{"formula": "hydroxylated monoclinic HfO₂(001) surface (7.6 bridging OH/nm²)", "case": "surface Hf atom (bonded to 6 O, and to N of the adsorbate; 1.0 Å below the adsorbate-free surface's top heavy atom) beside reacted HfCp(NMe2)3 (turned into C11H24HfN3 (with H from the slab, on Hf and O)), adsorption density 0.95 nm⁻²", "xc": "PBEsol ΔSCF on r²SCAN+rVV10 geometries", "remark": "its lab check passed, but had no case like this; its calibration, in a metal, may not carry over; other products may be lower; less sure for a transition metal in a compound", "Hf 4f7/2 core-level binding energy (CLBE, from the surface's pre-adsorption vacuum level, aligned to one measured peak) [eV]": 21.17}